First-principles data

Y2NiIn (110) surface (space group P4/mmm), film thickness 4.8 Å
functional: DFT (PBEsol)
specific surface energy: 1.0 J/m²

Mg3Au2Zn2 (110) surface (space group Cmmm), film thickness 11.9 Å
functional: DFT-LDA
remark: doubtful: it includes the strain energy of another functional's geometry
specific surface energy: 1.3 J/m²

TaMoN2 (11-20) surface (space group P-6m2), film thickness 7.2 Å
functional: r²SCAN+SOC
specific surface energy: 2.7 J/m²

CaAg2GeSi (100) surface (space group I4mm), film thickness 4.3 Å
functional: HSE03
remark: doubtful: it includes the strain energy of another functional's geometry
specific surface energy: 1.0 J/m²

Pt3In (100) surface (space group I4/mmm), film thickness 6.1 Å
functional: r²SCAN+SOC
specific surface energy: 1.6 J/m²

La3AuAg3 (100) surface (space group Imm2), film thickness 5.6 Å
functional: vdW-DF-cx
remark: doubtful: it includes the strain energy of another functional's geometry
specific surface energy: 1.2 J/m²

Ag2Al (space group P21/m), (010) surface, 8.9 Å film
functional: DFT-LDA
remark: doubtful: it includes the strain energy of another functional's geometry
specific surface energy: 1.3 J/m²

CsLaTe2 (11-20) surface (space group R3m), film thickness 9.3 Å
functional: hybrid DFT (HSE06)
specific surface energy: 0.4 J/m²

Ti3MoIr (001) surface (space group Cmcm), film thickness 6.6 Å
functional: DFT (PBEsol)
specific surface energy: 2.5 J/m²

SrIr2Si2 (100) surface (space group P4/nmm), film thickness 4.1 Å
functional: BLYP
remark: doubtful: it includes the strain energy of another functional's geometry
specific surface energy: 0.9 J/m²

LiRuO3 (001) surface (space group Pnma), film thickness 5.0 Å
functional: MACE-MPA-0 (machine-learned potential)
specific surface energy: 0.9 J/m²

Ba3Ga2Si4 (001) surface (space group C2/m), film thickness 8.8 Å
functional: DFT (r2SCAN)
specific surface energy: 0.6 J/m²